r2SCAN+rVV10 predicts that the PH3–graphite(0001) adsorption system (non-dissociative adsorption, θ = 0.77 nm⁻²) has a net Bader charge on the adsorbate of 0.00 e and a work function change on adsorption of -0.01 eV.
rev-vdW-DF2 gives an atom of hydrogen bound to the silicon-terminated (111) face of NiSi2 already covered with 3.5 CH3 units per square nanometer (A = 1.15 nm²) a net Bader charge on the adsorbate of -0.62 e, a work function change on adsorption of 0.05 eV and a highest harmonic wavenumber of the adsorbate of 1989 cm-1.
r2SCAN+rVV10 gives NH2 adsorbed on α-quartz SiO2(10-10) with 7.6 vicinal silanols per nm² (non-dissociative adsorption, θ = 0.76 nm⁻²) a net Bader charge on the adsorbate of 0.06 e, a vacuum level shift on adsorption of -0.44 eV and a magnitude of the adsorbate's Hirshfeld spin moment of 0.96 μB.
rev-vdW-DF2 gives NbCl5 adsorbed on the Si-terminated (10-12) face of NbSi2 after preadsorption of 6.5 CH3 species per nm² (A = 1.53 nm²) (remark: the surface itself rearranges; includes a transfer of charge that depends on the cell, and is probably overstated; may include a further rebuilding of the surface) a net Bader charge on the adsorbate of -0.51 e, a work function change on adsorption of 1.10 eV and a highest harmonic wavenumber of the adsorbate of 425 cm-1.